Formula; Symmetry; Case; Functional; Remark; Result
ScVZn₂; P4/mmm; -; LDA; -; "mean density of states in a window of roughly ±0.2 eV centred on EF 1.067 states/eV per atom; mean Fermi velocity ⟨vF⟩ 1.857 10⁵ m/s; spin polarisation in the vicinity of the Fermi level 6.87 %; largest single-site spin moment (m_max) 0.835 Bohr magnetons"
GaInO₃; R-3; lattice parameters set to ScInO₃ values; r2SCAN; -; "mean NN distance 2.059 Å; avg. NN distance at the Ga site (6 neighbors) 2.079 Å"
WN; P63/mmc; -; PBEsol; -; density of states at the Fermi level 0.304 states/eV per atom
K2Hg3Pb2S8; C2; -; PBEsol; -; "density 5.274 g/cm3; mean NN distance 2.534 Å; lattice parameter along the a axis 10.01 Å; b lattice parameter 8.564 Å; c-axis lattice parameter 9.925 Å; conventional-cell β 91.37 °"
GeO₈Si₃; Cm; -; PBE; doubtful: it includes the strain energy of another functional's geometry; ΔHf -2.21 eV per atom
Al₁₀MoW; P312; -; PET-OMAD-S (machine-learned potential); without LO-TO splitting; highest optical phonon frequency at Γ 394 cm-1
Al₂LaO₆Y; Imm2; -; HSE06; -; calculated direct band gap 5.753 eV
Sb2SSeTe; R3m; +0.75% biaxial strain in the (0001) plane; GLLB-SC; -; calculated direct band gap 0.849 eV
BrCrS; -; two-dimensional crystal; HSE06; -; calculated VBM–CBM gap 2.02 eV
Ga₂SeTe; -; two-dimensional crystal, in-plane uniaxial ε = -1%, ⊥ shortest lattice translation; LDA; doubtful; electron affinity 4.53 eV
HfV; Pm-3m; -; PBEsol; not the ground state; compression modulus 105 GPa
AlN₂Sc; P4/mmm; +0.8% (110) biaxial strain; r2SCAN; -; softest optical mode frequency at q = 0 (negative if unstable) 75.62 cm-1